Computed values

dolomite-type BaB2TiO6 / GGA-PBEsol / energy of formation -2.88 eV per atom
FrPtH (Cmcm, No. 63) / BEEF-vdW / elastic Debye temperature 103.6 K